Dy2O3 [Ia-3], interstitial K by DD-RSH-CAM (remark: this charge state isn't settled) → nearest-neighbour K–O distance, charge state -1 2.37 Å
HfSi₂ [Cmcm, orthorhombic], Cl on Si's site near Si on Hf's site by RPBE + defect scattering theory (remark: not checked against measurements) → direction-averaged residual resistivity per atomic percent in the dilute limit 44.3 μΩ cm per at.%
beta-Ga₂O₃, V_Ga-Ca_Ga associate, on the Ga site with 4 O neighbours at a mean 1.84 Å and the Ga site with 6 O neighbours at a mean 2.00 Å, net spin 1 μB at charge -1 and 0 μB at charge -2 by DFT-r2SCAN (remark: one charge is never the lowest (negative U); the host also self-traps holes; such energies were too low in their lab check) → Eem^vert (h⁺ capture, initial q = -2) 0.53 eV
(Be, Ge)-codoped w-GaN with Be on 16.7% and Ge on 16.7% of cation sites, stress-free, one quasi-random Ga32Be8Ge8N48 cell, uniform polarization reversal through the layered hexagonal structure by r²SCAN+rVV10 (remark: this method missed its lab check; real films switch at far lower fields) → intrinsic coercive field from the maximum slope of the switching path, forward 38.2 MV/cm, intrinsic coercive field for backward switching, from the steepest slope of the energy path 38.7 MV/cm
the gas-phase dissociative ionization e⁻ + HNsBu2 → CH3CH2CH(CH3)NH + CH3CHCH2CH3⁺ + 2 e⁻, parent molecule: di-sec-butylamine by CCSD(T)//ωB97X-D3(BJ) → thermodynamic energy threshold E_thr at 0 K 10.73 eV
hydroxylated monoclinic ZrO2(001), with 7.5 bridging OH per nm², etch step *Zr + *OH + HF(g) + NH3(g) → *Zr-F + H2O(g) + NH3(g) (HF turning OH into H2O, with NH3 as the proton's relay), 1.07 nm² cell by r²SCAN+rVV10 (remark: not checked against measurements; a higher saddle may lie on the way; a lower path may exist; the saddle covers only a later part of the step) → activation energy relative to the start of the reaction path 0.41 eV, ETS (relative to separated reactants) -1.63 eV
aqueous H₂O₂/HCl oxidation of the Si-H bond, with Si(SiH₃)(OH)₂-H as a cluster model of silicon, 3 further explicit waters, etchant at 1 mol/L, its parts already together, an alternative to the lowest path found, one-step oxidation by DLPNO-CCSD(T)/CBS//B3LYP-D4 plus ωB97M-V/SMD solvation (remark: this method missed its lab check) → Gibbs free energy of activation ΔG‡ at 25 °C for the greatest climb from the reactants or any previously reached minimum 110.3 kJ/mol
gas-phase dissociative electron attachment e⁻ + MnEt(CO)5 → Mn(CO)5⁻ + C2H5 by ωB97M-V//ωB97X-D3(BJ) (remark: not checked against measurements; far from the other functionals; the double hybrid and the other functionals disagree) → thermodynamic energy threshold E_thr at 0 K -0.41 eV
the aqueous cleavage of the Si-Ge bond of SiH(GeH3)(OH)-GeH3 (a cluster model of SiGe) by HF2⁻ with NH4⁺, 3 further explicit waters, etchant at 1 mol/L, its parts already together, associative path by ωB97M-V/SMD//B3LYP-D4 (remark: this method missed its lab check) → electronic energy of the reactant complex relative to the isolated reactants -41.5 kJ/mol, electronic energy of the first saddle point (Si–F bond formation) measured from the separated reactants -10.5 kJ/mol, ΔEel (separated reactants → INT1 adduct) -24.3 kJ/mol, ΔE(TS2, Si–Ge cleavage) relative to separated reactants -5.2 kJ/mol, ΔE_elec of INT2 (bond broken, new group on the center) vs. separated reactants -10.8 kJ/mol, electronic energy change from the separate reactants to transition state 3 (3 hydrogen transfers) 3.3 kJ/mol
clean Ru(0001), band of the symmetric C-H stretch of CH2 bonded to C and three Ru (one mode per cell) at the reacting site before the step ZnEt* → Zn* + Et* (earlier: ZnEt2 dissociates at its bond to Et), 1.0 nm² cell by DFT-PBEsol (remark: such values missed their lab check in r2SCAN+rVV10) → harmonic vibrational wavenumber ν̃ 2149 cm⁻¹
initially bare monoclinic HfO2(-111), then modified (O replaced by S: 3.1 per nm²), recoil ejection of HfS from the surface, kick along the outward normal to the group HfS as a whole with ligands that it shared with its neighbours, which has 4 Hf-O, 1 Hf-S and 1 S-Hf bonds to the surface and whose Hf lies 1.48 Å below the highest atom, 1.31 nm² cell at 0 K, one trajectory after a recoil of 17.27 eV, the departing fragment being the kicked atoms with any ligands that hung on them, less any that have broken away by r²SCAN molecular dynamics (remark: may be off, as the trajectory didn't conserve energy well) → μ of the departing fragment within its integration spheres at 14.43 fs 0.00 μB, μ of the departing fragment within its integration spheres at 29.12 fs 0.00 μB, μ of the departing fragment within its integration spheres at 42.4 fs 0.00 μB, μ of the departing fragment within its integration spheres at 60.1 fs 0.00 μB, μ of the departing fragment within its integration spheres at 80.83 fs 0.00 μB, μ of the departing fragment within its integration spheres at 107.83 fs 0.00 μB
amorphous gallium-zinc oxide (5:1 Ga:Zn), metal with a share of the trapped electrons at an O vacancy holding one H (charge -1; with two electrons trapped on metals) by HSE06 ΔSCF on r²SCAN geometries (remark: not checked against measurements; a learned potential made the glass; some sites include a lasting rearrangement of the glass) → 1σ scatter in ΔEB(Ga 2p) over 52 sites where the atom is Ga 0.25 eV
w-AlN, V_Al-C_N associate, net spin 1 μB at charge -1 and 0 μB at charge -2 by DD-r²SCAN (remark: one charge is never the lowest (negative U); a lower electronic state was found; such values missed their lab check) → full width at half maximum of the emission band at 0 K for electron capture at charge -1 0.55 eV
insertion channel of the gas-phase SiF₂ + RuOF₄ reaction leading to RuO(SiF₃)F₃ by PBE0-D3(BJ)//ωB97X-D3(BJ) (remark: the same calculation in ωB97M-V missed its lab check on transition metals' reaction enthalpies; a species has a lower, rearranged form) → molar reaction enthalpy ΔrH at T = 298 K -356.4 kJ/mol
corundum (Al₂O₃), Cuᵢ-Mg_Al associate, charge 0 by DFT-r2SCAN (remark: such values missed their lab check) → initial-state O 1s core-level binding-energy shift relative to the perfect crystal, averaged over 3 atoms 1.8 Å from the defect center -0.03 eV, initial-state O 1s core-level binding-energy shift relative to the perfect crystal, averaged over 3 atoms 2.7 Å from the defect center -0.44 eV, initial-state O 1s core-level binding-energy shift relative to the perfect crystal, averaged over 3 atoms 2.8 Å from the defect center 0.37 eV, ΔEB(O 1s) w.r.t. perfect bulk (initial-state approx., 1 atom, 4.6 Å from defect center) 0.23 eV
(110)-oriented tungsten with 21.2 × 10¹⁴ hydrogen atoms/cm² added to its bare surface, recoil ejection of H from the surface, kick along the outward normal to the H atom, which has 2 H-W bonds to the surface and is outermost, 0.85 nm² cell at 0 K, one trajectory after a recoil of 2.985 eV by r²SCAN molecular dynamics → upward displacement of the H atom at 2.34 fs 0.53 Å, upward displacement of the H atom at 5.26 fs 1.06 Å, upward displacement of the H atom at 9.69 fs 1.57 Å, upward displacement of the H atom at 16.59 fs 2.08 Å, upward displacement of the H atom at 24.11 fs 2.51 Å
reaction Rh(EtCp)(cod)* → Rh(EtCp)* + cod* on Rh(211) precovered with 11.2 H per nm², 1.78 nm² cell, cod: 1,5-cyclooctadiene by optB88-vdW//rev-vdW-DF2 (remark: the same calculation in rev-vdW-DF2 missed its lab check on clean surfaces' barriers; the barrier may be too high, as the path starts above the reactants' lowest state; a lower path, on which other bonds change too, may exist; DFT didn't follow the whole path) → TS energy vs. gas-phase reactant -0.65 eV
aqueous reaction in which F⁻ breaks the Ge-Ge bond of the Ge model cluster Ge(GeH₃)(OH)F-GeH₃, 3 further explicit waters, etchant at 1 mol/L, associative path by r²SCAN-D4/SMD//B3LYP-D4 (remark: this method missed its lab check; the change with temperature is unreliable; ωB97M-V's barriers for Ge and SiGe are far above those from measured etch rates) → log10 k (Eyring, per bond, k in s⁻¹, 80 °C, 1 M etchant) -6.8
B1 MgO, Mn_Mg center, charge 0, spin 5/2, about Oh symmetry, nucleus: Mn with 6 O at 2.16 Å, part of the defect and with the most spin by PBEsol on HSE06 geometries (remark: not checked against measurements) → ⁵⁵Mn quadrupole coupling constant CQ 0.00 MHz
β-Si₃N₄(0001) (NH₂: 6.0 nm⁻², NH: 6.0 nm⁻²), band of the wag of NH2 bonded to Hf and Si (mixed with the twist of NH2 bonded to Hf and Si; the highest in wavenumber of 4 such; one mode per cell) at the reacting site after the step N-H* + HfI4 → N-HfI3* + HI, 1.5 nm² cell by DFT-PBEsol (remark: not checked against measurements; the product may have lower forms; rough, from few k-points) → per-cell infrared absorption intensity summed over x and y in the surface plane 310 km/mol
fluorinated monoclinic HfO2(-111), with 18.3 F per nm², reaction Hf* + 4 F* + 3 CH3COOH(g) → Hf vacancy + HfF(CH3COO)3(g) + 3 HF(g) at a top Hf atom (originally bonded to 6 F; already out on the surface, 6.3 Å from its lattice site), in a rebuilt form of the surface, 1.31 nm² cell by r²SCAN+rVV10 (remark: this method missed its lab check on which materials etch; the last uptake includes an O atom's return to its site; the surface has many rebuilt forms, and lower ones may exist; the surface is metastable, as it has a lower form) → total reaction energy per atom removed 2.68 eV
(101) surface of α-cristobalite SiO₂ with 4.9 Q³ silanols per nm², reaction La-O-H* + ZrCl4 → La-O-ZrCl3* + HCl (next cycle's ligand exchange; following O-H* + LaCp3 → O-La(C5H5)2* + CpH and then O-La(C5H5)2* + H2O → O-La(C5H5)(OH)* + CpH and then O-La(C5H5)(OH)* + H2O → O-La(OH)2* + CpH; the grafted La is bonded to two O and two OH of the surface), 1.63 nm² cell by r²SCAN+rVV10 (remark: the starting surface has a lower form) → μ_after − μ_before for the surface in this step (per cell, outward component, without any gaseous product) -0.38 e Å
amorphous 3:1:1 indium-gallium-zinc oxide, O atom (bonded to 3 In; 2.83 Å from the defect) at an O vacancy with one H 2.7 Å away (charge -1; as H on metal; the missing O was bonded to 2 In and 1 Ga; the metals nearest to the vacant site are In at 1.5 Å, Ga at 1.7 Å, In at 2.9 Å, Zn at 3.2 Å and In at 3.3 Å) by LAK on r²SCAN geometries (remark: such values missed their lab check; a learned potential made the glass; metals trap two of the electrons, and in HSE06 such forms are almost never as stable as charge +1; includes a lasting rearrangement of the glass) → ¹⁷O NMR quadrupolar coupling parameter C_Q 3.26 MHz
amorphous gallium-zinc oxide (1:5 Ga:Zn), Zn atom (bonded to 4 O at 1.95 to 2.16 Å), defect-free, quenched sample 5 by LAK on r²SCAN geometries (remark: such values missed their lab check; a learned potential made the glass) → ⁶⁷Zn quadrupolar coupling constant C_Q 27.8 MHz
the aqueous cleavage of the Hf-O bond of Hf(OSiH3)2(OH)-OSiH3 (a cluster model of a silicate of Hf) by H2O2 (keeping its O-O bond), 3 further explicit waters, etchant at 1 mol/L, a path on which the metal first binds the new group by LC-ωPBE-D3(BJ)/SMD//B3LYP-D4 (remark: this method missed its lab check; the change with temperature is unreliable; the metal has fewer neighbors than in many solids, so may react far more easily than its film; the metal may hold too few waters; ωB97M-V's barriers on metals are below measured ones; forms with a further bridge, which can be much lower, were left out) → log10 k (Eyring, per bond, k in s⁻¹, 80 °C, 1 M etchant) 5.0
aqueous [Mo(C4H4O6)(H2O)3]⁺, octahedral, quartet, ligand bound by 1 alcohol OH and 2 carboxyl O, protonated at alcohol O and coordinated alcohol O; ligand, in any protonation state: L-tartrate by B3LYP-D4/C-PCM with no outer waters → bond length r(O-H) at the H bearing the most positive charge 0.974 Å, zero-point vibrational energy 438.6 kJ/mol, coordination number of molybdenum 6
additional S atom in a-Ti₃₇Al₂₇C₃₆, mean over cells, without zero-point energy by DFT-r2SCAN (remark: not checked against measurements; a site's energy may be too low, if the glass itself settled; a cell of the glass isn't fully settled; a most stable site has a host atom moved to another place, and a lower one may have been missed; the glass itself settled at a site, which makes this unsure; a learned potential made the glass) → solution energy per atom at the most stable site relative to triplet S₂ gas -2.21 eV
InF₂(H₂O)–NHIn(OH)₂(H₂O) + H2O (aqueous In–N cleavage, InN cluster model), 3 further explicit waters, in pure water, hydrolysis by LC-ωPBE-D3(BJ)/SMD//B3LYP-D4 (remark: this method missed its lab check; the metal has fewer neighbors than in many solids, so may react far more easily than its film; the metal may hold too few waters; ωB97M-V's barriers on metals are below measured ones; forms with a further bridge, which can be much lower, were left out) → Gibbs free energy of activation ΔG‡ at 25 °C for the greatest climb from the reactants or any previously reached minimum 69.6 kJ/mol, log10(k_Eyring/s⁻¹) per bond at 25 °C in pure water 0.6
amorphous In-Zn oxide (In:Zn = 2:1), O atom (bonded to 3 In and 1 Zn at 1.99 to 2.29 Å), defect-free, quenched sample 8 by LAK on r²SCAN geometries (remark: such values missed their lab check; a learned potential made the glass) → ¹⁷O NMR quadrupolar coupling parameter C_Q -1.83 MHz
amorphous indium-zinc oxide (1:2 In:Zn), Zn atom (bonded to 4 O; 3.41 Å from the defect) at an O vacancy (charge 0; the missing O was bonded to 1 In and 3 Zn; nearest metals Zn at 1.5 Å, Zn at 1.7 Å, Zn at 1.8 Å, In at 2.8 Å and In at 2.9 Å) by HSE06 on r²SCAN geometries (remark: such values missed their lab check; a learned potential made the glass; the sign means little, as η is near 1) → ⁶⁷Zn quadrupolar coupling constant C_Q -11.6 MHz
Si dangling bond backed by two Si and one Ge near the SiO₂/Si₀.₅Ge₀.₅(001) interface, with the Si₀.₅Ge₀.₅ strained to Si, 0.8 Å into the Si0.5Ge0.5 from interface 2, total charge 0, reaction: Si-H + HF → Si-F + H2 by HISS + transition-state theory with a kT/h prefactor (remark: one path at one site in one model; not checked against measurements) → base-10 logarithm of the reverse rate constant (s⁻¹) including zero-point energy at 125 °C -11.0, base-10 logarithm of the reverse rate constant (s⁻¹) including zero-point energy at 400 °C -1.0
Si₂W [I4/mmm, tetragonal], vacancy-assisted K migration, on Si's site, paired with a vacancy of Si by DFT-r2SCAN → QTAIM (Bader) net atomic charge of K at the saddle point 0.43 e, magnetic moment of K at the transition state 0 μB, relaxation volume at the saddle point 11.3 Å^3, nearest potassium-tungsten distance at the transition state 2.45 Å, nearest potassium-silicon distance at the transition state 2.66 Å